Calculated properties

At the r2SCAN+rVV10 level, monoclinic LiCrP2S6 (space group C2/c) shows a formation energy of -0.73 eV/atom.
According to r2SCAN+U, the (100) facet of monoclinic Sr3CoRuO6 (strontium cobalt ruthenium oxide) (space group C2/c) (terminated by O over SrCo, from the bulk band edges) has an E_vac − E_CBM of 3.14 eV.
According to HSE06, monoclinic Mg3PtO2(BO3)2(111) (space group C2/m) (terminated by O over a half layer of Mg2B2, 2 O, O and MgPt, from the bulk band edges) has an E_vac − E_CBM of 3.72 eV.
At the r2SCAN+rVV10 level, orthorhombic ZrP2S7(100) (space group Fddd) (terminated by S over S and S, from the bulk band edges) shows an E_vac − E_CBM of 4.67 eV.